Calculated properties

DFT (r2SCAN) run on Al5S6 in C2/m finished: mean distance from the Al site to its 6 nearest neighbours = 2.498 Å
DFT (r2SCAN) run on La2Pd4Pt2Al in C2/m finished: mean distance from the Al site to its 6 nearest neighbours = 2.521 Å
DFT (r2SCAN) run on Al3S4 in C2/m finished: mean distance from the Al site to its 6 nearest neighbours = 2.463 Å
r²SCAN+D3(BJ) run on AlSiTe3 in C2/m finished: mean distance from the Al site to its 6 nearest neighbours = 2.831 Å
rVV10 run on AlSbSe4 in C2/m finished: mean distance from the Al site to its 6 nearest neighbours = 2.607 Å